DFT results

At the r2SCAN level, Sc2Hf3N4 (P-3m1) shows a site magnetic moment (max.) of 0.12 μB, a volume magnetization μ0M of 0.00 T, a magnitude of the spin polarization at the Fermi level of 0.00 % and a FM stabilisation energy against the most favourable competing order of -17.3 meV per magnetic atom.